Computed values

trigonal gold silver antimonide Au5Ag4Sb (space group P3m1) by MS-PBEl -> density of states within about 0.2 eV of the Fermi energy 0.266 states/eV per atom
monoclinic C5H7N3O3 (space group P21/c) by r2SCAN+D3(BJ) (remark: doubtful: two programs disagree under rVV10) -> a-axis lattice constant 3.964 Å
monoclinic Ga2 O1 S5 Si2 (space group Cm) by PBEsol+D3(BJ) -> electron effective mass m* 0.53 m₀
Ga2Al2AsSb3 (space group C2) by TM (remark: doubtful: the cell isn't fully relaxed) -> cell volume per atom 27.0 Å3/atom
rhombohedral C5 Si5 Sn2 Ti2 (space group R3m) by MACE-MPA-0 (machine-learned potential) -> wavenumber of the lowest-lying optical phonon at the Brillouin zone centre (negative if imaginary) -39.89 1/cm
monoclinic tin telluride Sn3Te4 (space group P21/c) by MS0 (remark: doubtful: it includes the strain energy of another functional's geometry) -> formation energy per atom -0.13 eV per atom
rhombohedral O8 Sb2 Sr3 (space group R-3m), (0001)-plane biaxial strain: +2% by GGA-PBEsol -> electron effective mass m* 0.36 m₀
trigonal intermetallic Y2Pt4PbGa (space group P312) by BEEF-vdW (remark: doubtful: it includes the strain energy of another functional's geometry) -> relative energy E_rel (reference: P-3m1 ordering) -16.55 meV per atom
orthorhombic barium copper silver oxide Ba4CuAgO8 (space group Cmmm) by HSE06 -> density of states within about 0.4 eV of the Fermi energy 0.094 states/eV per atom
monoclinic calcium niobium oxide Ca2Nb2O7 (space group C2/m), ε_biax = +2% in the (001) plane, all other strains zero by HSE06 -> calculated band gap 5.58 eV; vs measured: unstrained Ca2Nb2O7 (phase not stated): band gap 4.3 eV (powder)
rhombohedral intermetallic Mo3Co2Cu3 (space group R32), fixed Mo3Ir2Cu3 cell by HSE06 -> density of states within about 0.2 eV of the Fermi energy 0.525 states/eV per atom, spin polarization around the Fermi energy -25.21 %, largest local spin magnetic moment μ_spin 1.979 μB
La4GeP2Se (space group Imma) by PET-OMat-S (machine-learned potential) -> formation energy per atom -1.53 eV per atom
rhombohedral intermetallic BaLa2Ir (space group R-3m) by r²SCAN (remark: doubtful) -> avg. Fermi velocity vF 3.103 10⁵ m/s
tetragonal potassium yttrium niobium oxide KYNb2O6 (space group I-42m) by GGA-PBEsol -> cell volume per atom 12.3 Å3/atom
tetragonal intermetallic CrAg3 (space group I4/mmm) by GGA-PBEsol -> cell volume per atom 16.3 Å3/atom
monoclinic intermetallic NiRh7Pd2 (space group C2), (001)-plane biaxial strain: -0.8% by r²SCAN -> net magnetization 0.27 μB/atom
ScNb2O6 (space group P-1) by MACE-MPA-0 (machine-learned potential) -> elastic Debye temperature θD 553.8 K
trigonal vanadium iridium nickel silicide V2IrNi2Si4 (space group P3m1), -1% strain applied along the [0001] axis by vdW-DF-C09 -> density of states within about 0.2 eV of the Fermi energy 0.534 states/eV per atom, spin polarization around the Fermi energy 38.00 %, largest local spin magnetic moment μ_spin 0.672 μB
trigonal Bi2 Cl1 I1 Se2 (space group P3m1) by HSE06+D3 -> a-axis lattice constant 4.160 Å, c 26.34 Å, ρ 6.209 g/cm3, mean nearest-neighbor separation 2.916 Å
trigonal intermetallic MnCo3Ga2 (space group P-3m1) by r²SCAN -> a-axis lattice constant 4.027 Å, c 9.896 Å, ρ 8.870 g/cm3, mean nearest-neighbor separation 2.433 Å, shortest bond length from Mn to its first coordination sphere 2.452 Å, largest Mn–ligand distance in the first coordination shell 2.526 Å
tetragonal indium gallium aluminum phosphide InGa2AlP4 (space group P-42m) by GGA-PBEsol -> cell volume per atom 21.4 Å3/atom
cubic lithium copper zirconium telluride LiCu3ZrTe4 (space group P-43m), +1.2% [001]/[110] shear strain by HSE03 -> calculated band gap 1.98 eV
tetragonal intermetallic CoPtNi2Ag4 (space group I4mm) by HSE06 (remark: doubtful) -> cell volume per atom 15.4 Å3/atom
orthorhombic ordered NaSi0.75Ge0.25 (space group Pmm2) by MS0 -> density of states within about 0.2 eV of the Fermi energy 0.237 states/eV per atom
rhombohedral Ga2 In5 P1 Sb6 (space group R3m) by PET-OMat-S (machine-learned potential) -> compression modulus 40 GPa
tetragonal C4 Ca1 O4 (space group I41/amd) by WC (remark: doubtful: it includes the strain energy of another functional's geometry) -> formation energy per atom -1.17 eV per atom
tetragonal intermetallic HgFe (space group P4/mmm), fixed PtFe cell by WC -> net magnetization 0.00 μB/atom
Fe2MnPd (space group Fm-3m), at 15 GPa by GGA-PBEsol (remark: doubtful) -> a-axis lattice constant 5.687 Å, ρ 9.861 g/cm3, mean nearest-neighbor separation 2.462 Å, shortest bond length from Pd to its first coordination sphere 2.462 Å, largest Pd–ligand distance in the first coordination shell 2.462 Å, (V − V0)/V0 -7.116 %
monoclinic Se1 Te1 Zr1 (space group P21/m) by HSE06+D3(BJ) (remark: doubtful: it includes the strain energy of another functional's geometry) -> relative energy E_rel (reference: C2/m ordering) 8.890 meV per atom
tetragonal intermetallic TiRhAgAl (space group I-4m2) by r²SCAN -> cell volume per atom 15.2 Å3/atom
trigonal indium aluminum nitride In2AlN3 (space group P3m1), +1.5% strain applied along the [0001] axis by GGA-PBEsol -> calculated minimum direct energy gap 0.239 eV
trigonal strontium magnesium iron oxide Sr3MgFe2O9 (space group P-3m1), ε_biax = -4.5% in the (0001) plane, all other strains zero by PBEsol+U -> largest local spin magnetic moment μ_spin 2.889 μB